PET-OMat-S (machine-learned potential) predicts that K4H2ClBr (space group P2/m) ((001) in-plane biaxial strain of -3%) has a lowest ω_opt(Γ) (< 0 if imaginary) of 58.17 1/cm.

PET-MAD-S 1.6 (machine-learned potential) predicts that MgScZnPt (space group P4mm) has a lowest ω_opt(Γ) (< 0 if imaginary) of 100.2 1/cm.

PBE0 predicts that MgCd2HgTe4 (space group Pm) has a lowest ω_opt(Γ) (< 0 if imaginary) of 24.81 1/cm.

r2SCAN meta-GGA gives Na2AcYS4 (space group P2/m) (pressurized to 3 GPa) a lowest ω_opt(Γ) (< 0 if imaginary) of 61.62 1/cm.